Ba2K5Sb3(100) slab (I4/mmm), 5.8 Å thick; GGA-PBEsol; specific surface energy 0.25 J/m²
Pb5SeTe4 (C2/m); GGA-PBE; Debye temperature ΘD from the average sound velocity 178.8 K